Calculated properties

Task: estimate the GGA-PBEsol result for randomly distributed substitutional Si on Al sites in AlIr [Pm-3m] (24% of Al sites, equivalent to 11.8 per 100 total lattice sites) (remark: a cell changed shape, which a film might not allow).
Answer: ρ_calc 13.6 g/cc and (V − V_perfect)/V_perfect at equal number of lattice sites (uncertainty ≥ 0.5 pp) 0.0 %

Task: estimate the GGA-PBEsol result for randomly distributed substitutional F on Ru sites in ruthenium monoaluminide (RuAl) [Pm-3m] (12% of Ru sites, equivalent to 6.1 per 100 total lattice sites) (remark: many defects may have changed form on relaxing; not fully relaxed).
Answer: ρ_calc 7.34 g/cc and (V − V_perfect)/V_perfect at equal number of lattice sites (uncertainty ≥ 0.5 pp) 1.2 %

Task: estimate the rev-vdW-DF2 result for solid W(iPr-amd)(C5Me5)(C3H9NSi) (C3H9NSi has SMILES C[Si](C)(C)[N-2]) (P21/c phase, molecular solid, 8 formula units in each primitive cell).
Answer: D_calc 1.528 g/cc and cell edge length parallel to the unique axis 17.109 angstrom

Task: estimate the GGA-PBEsol result for randomly distributed substitutional Mg on Al sites in aluminium (Al) [Fm-3m] (c = 5.8/100 per lattice site).
Answer: ρ_calc 2.71 g/cc and (V − V_perfect)/V_perfect at equal number of lattice sites (uncertainty ≥ 0.5 pp) 1.5 %